First-principles data

PBEsol on HSE06 geometries predicts that an O vacancy (charge +2; 2.6 Å into the amorphous SiO2 from the SiO2/HfO2 interface nearest the channel's lower face; nearest its centre are Hf at 2.3 Å, O at 2.6 Å and O at 2.6 Å) in a stack of HfO2/SiO2 on Si(001) (remark: atoms' shifts narrowly missed their lab check; one small model of the interface; includes a wider rearrangement of the stack; atoms move off their sites) has a defect-induced initial-state Si 2p binding-energy shift for one atom 3.8 Å from the defect center (lower-valued of 2 site types at that distance) of 0.41 eV, an initial-state Si 2p core-level shift (CLS) in binding energy due to the defect for a single atom at 3.8 Å from its centre (higher in value of 2 inequivalent sites there) of 0.66 eV, a defect-induced initial-state O 1s CLS of a single atom at 3.8 Å from the centre of the defect of 0.62 eV and a defect-induced initial-state Si 2p CLS of a single atom at 3.9 Å from the centre of the defect of 0.49 eV.
PBEsol on HSE06 geometries gives a Si dangling bond (backed by three Si, a centre of the Pb family) with added NH2 (charge 0; 0.1 Å into the amorphous SiO2 from the interface; nearest its centre are N at 0.2 Å, H at 1.1 Å and H at 1.1 Å) in a stack of SiO2 on Si(001) (model 3) (remark: atoms' shifts narrowly missed their lab check; one small model of the interface) a defect-induced initial-state Si 2p CLS of a single atom at 1.5 Å from the centre of the defect of 0.16 eV, a defect-induced initial-state O 1s CLS of a single atom at 3.0 Å from the centre of the defect of 0.14 eV, a defect-induced initial-state Si 2p CLS of a single atom at 3.1 Å from the centre of the defect of -0.11 eV, a defect-induced initial-state Si 2p CLS of a single atom at 3.2 Å from the centre of the defect of -0.04 eV, a defect-induced ΔE_B(O 1s) (initial state, averaged over 2 atoms 3.3 Å from the defect center) of 0.04 eV and a defect-induced initial-state Si 2p CLS of a single atom at 3.3 Å from the centre of the defect of -0.14 eV.
PBEsol on HSE06 geometries gives a Si vacancy (charge -2; 3.4 Å into the Si from the interface; nearest its centre are Si at 1.2 Å, Si at 2.1 Å and Si at 2.1 Å) in a stack of fully strained Si0.5Ge0.5 on Si(001) (remark: atoms' shifts narrowly missed their lab check; one small model of the interface) a defect-induced initial-state Si 2p CLS of a single atom at 1.2 Å from the centre of the defect of 0.44 eV, a defect-induced initial-state Si 2p binding-energy shift averaged over 2 atoms 2.1 Å from the defect center (lower-valued of 2 site types at that distance) of -0.57 eV, an initial-state Si 2p core-level shift (CLS) in binding energy due to the defect for a single atom at 2.1 Å from its centre (higher in value of 2 inequivalent sites there) of -0.50 eV, a defect-induced initial-state Si 2p binding-energy shift averaged over 2 atoms 3.5 Å from the defect center (lower-valued of 2 site types at that distance) of -0.54 eV, an initial-state Si 2p core-level shift (CLS) in binding energy due to the defect for a single atom at 3.5 Å from its centre (higher in value of 2 inequivalent sites there) of -0.49 eV and a defect-induced ΔE_B(Si 2p) (initial state, averaged over 2 atoms 3.6 Å from the defect center) of -0.27 eV.